First-principles data

| Crystal | Symmetry | Case | Functional | Remark | Result | measured |
|---|---|---|---|---|---|---|
| W₂MoGe₃Si₃ | I4mm | +2% equibiaxial strain in (001) | DFT (LDA) | doubtful: the average over energy may be far from the value at the Fermi level itself, and can even change the other way | D(E) averaged from about 0.2 eV below to about 0.2 eV above EF 0.164 states/eV per atom | - |
| KBiS₂ | Imma | - | revPBE | - | ΔE relative to the R-3m configuration 153.5 meV per atom | - |
| Na₄SiO₄ | P-1 | ε = -3% along [010], all other strain components zero | DFT-PBE | - | calculated smallest valence-to-conduction band gap at the same k-point 3.422 eV | - |
| Ca₆N₂SbAs | Fm-3m | +2.4% equibiaxial strain in (110) | DFT-PBE | - | volumetric mass density 3.312 g/cc; average distance from each atom to its closest neighbor 2.628 Å; shortest bond length from As to its first coordination sphere 3.379 Å; longest As bond length in the first coordination shell 3.493 Å; perpendicular strain ε⊥ along the (110) normal -0.929 % | - |
| 8H-ZnS | P6₃mc | - | HSE06@PBE | - | calculated electronic band gap 3.34 eV | band gap 3.83 eV (8H) |
| α-NiS | P63/mmc | started as P63mc | RPBE | doubtful: it includes the strain energy of another functional's geometry | formation energy from the elements -0.18 eV atom⁻¹ | formation enthalpy -92.8 kJ/mol, or -0.481 eV/atom (NiAs type, 298 K) |
| HfNb₂CN₂ | P-3m1 | - | DFT-PBEsol | - | D(E) averaged from about 0.2 eV below to about 0.2 eV above EF 0.376 states/eV per atom | - |
| P | Cmce | - | PBE+D3(BJ) | - | cell parameter a 3.328 Å; unit-cell parameter b 10.19 Å; unit-cell parameter c 4.159 Å; volumetric mass density 2.916 g/cc; average distance from each atom to its closest neighbor 2.231 Å; shortest bond length from P to its first coordination sphere 2.231 Å | a = 3.32 Å (oC8, on the paper's own axes), density 2.69 g/cm³ (orthorhombic black) |